beta-GaS, 2D slab, number of layers: 3
functional: PBE+D3
ionization energy: 5.86 eV
experimental value: GaS (P63/mmc): ionisation energy = 6.5 eV